According to DFT-PBE, a substitutional Ce impurity at the Mg site (Ce_Mg) in beta-MgPd3 (25% Ce) (remark: doubtful: the average over energy may be far from the value at the Fermi level itself, and can even change the other way) has an average DOS within approximately ±0.4 eV of the Fermi level of 0.774 states/eV per atom. According to DFT-PBEsol, a neutral Ge monovacancy (V_Ge) in tetragonal Si2CGe (P-4m2) (32-atom cell) has an average DOS within approximately ±0.4 eV of the Fermi level of 0.165 states/eV per atom. According to PET-MAD-S 1.6 (machine-learned potential), a substitutional Sn impurity at the Ga site (Sn_Ga) (6-fold site) in tetragonal Ga3Te4 (I4_1/amd) (1 in 12) has a substitutional energy of 0.32 eV. At the DFT-PBEsol level, the tetragonal Sc2GaAlN4 (110) surface (P4/mmm) (10.8 Å film) shows a mean nearest-neighbor separation of 2.083 Å, a slab thickness between the outermost nuclei of 8.704 Å and a shortest nearest-neighbor distance of 1.986 Å. According to rVV10, a substitutional I impurity at the Te site (I_Te) in trigonal Hf2S2SeTe (P3m1) (1 in 4) has a substitutional energy of -0.44 eV. According to DFT (LDA), neutral As on the Ag site (As_Ag) in hexagonal SrAgAs (P6_3/mmc) (24-atom cell, from the pure elements) has a ΔE_f of 0.65 eV. According to DFT-r2SCAN, B substituting for C in Si9C (R3m) (1 in 4) has an average DOS within approximately ±0.4 eV of the Fermi level of 0.083 states/eV per atom. According to DFT-PBEsol, the trigonal InGaAsP (11-20) surface (P3m1) (8.3 Å film) has an ionisation energy of 5.25 eV. At the MACE-MPA-0 (machine-learned potential) level, orthorhombic CoNiAl2 (Cmcm) shows a formation energy of -0.62 eV atom⁻¹. At the DFT-PBE level, tetragonal TiTaAl6 (P4/mmm) shows a lattice constant a of 3.847 Å and a c-axis lattice parameter of 8.617 Å. At the PET-OMAD-S+D3(BJ) (machine-learned potential) level, rhombohedral Al3InAsSb3 (R3m) shows a G_Hill of 26.35 GPa, a Young's modulus E in the Hill approximation of 68.46 GPa, a highest zone-center phonon frequency of the computed cell of 338.0 cm^-1 and an energy relative to the composition-weighted average of Al4AsSb3 and In4AsSb3 in their P-43m forms of 5.310 meV per atom. According to PET-OMat-S (machine-learned potential), Li4Sr3PbN4 (I-42m) (remark: doubtful: the cell and its end members may not have kept one structure) has an energy relative to the composition-weighted average of LiSrN and LiPbN in their P42/mmc forms of -23.00 meV per atom.